## Au2P5 [C2/m, no. 12]
r2SCAN meta-GGA results
volume: 19.7 Å³/atom

## LaGeBr [P-3m1, no. 164]
r2SCAN+rVV10 results
volume: 29.2 Å³/atom